Simulation summary

OFR2 gives GeP₃Ta₄ (space group C2) (remark: doubtful: the cell and its end members may not have kept one structure) an alloy formation enthalpy from the I41md parent compounds TaGe and TaP of 11.77 meV/atom.